Calculated properties

r²SCAN gives Ta4Nb2Ga3C3 in C2/c a Fermi-level density of states of 0.39 per eV per atom.
r2SCAN+rVV10 gives triclinic MoO3·H2O an electron effective mass of 6.50 m0.